| formula | space group | case | expt. | method | result |
|---|---|---|---|---|---|
| Ti4TaRu3Cu2 | R3m | - | - | PET-OMAD-S (machine-learned potential) | lowest zone-center optical phonon frequency (negative if imaginary) 60.29 cm^-1 |
| ordered GaP0.75As0.25 | Pm | neutral native arsenic interstitial (As_i), cell size N_atoms = 32 | GaP0.75As0.25 (alloy, F-43m): band gap 2.12 eV (300 K, indirect, single-crystal epitaxial film, optical measurement) | DFT-HSE06 | calculated largest gap near EF 0.420 eV; calculated HOMO-LUMO gap 0.420 eV; net spin magnetisation per cell 1 Bohr magnetons; max. atomic spin moment ms 0.288 Bohr magnetons |
| Y2PtSi | - | (001)-oriented slab, ~7 Å thick, indexed on the ordered crystal's axes, outermost Y replaced by Lu | - | HSEsol+SOC | work function φ 2.88 eV |
| ordered Mg0.5Zn2.5Hf2 | P4/mmm | - | - | optPBE-vdW | average DOS within approximately ±0.2 eV of the Fermi level 0.457 states/eV per atom |
| CaCuAl | - | (100)-oriented slab, ~14 Å thick, indexed on the ordered crystal's axes, outermost Cu replaced by Pt | - | optPBE-vdW | work function φ 4.15 eV |
| Zr3NbS8 | R-3m | 2D slab, 2-layer | - | rev-vdW-DF2 | work function φ 5.77 eV |
| CaY2Au3 | P4/mmm | - | - | DFT-r2SCAN | unit cell dimension a 3.593 Å; c-axis lattice parameter 10.83 Å; calculated density 9.605 g/cm^3; mean nearest-neighbor separation 3.070 Å; minimum interatomic distance 3.022 Å |
| CuZnBi | Cmcm | - | - | r2SCAN+D3(BJ) | calculated E_gap 0.00 eV |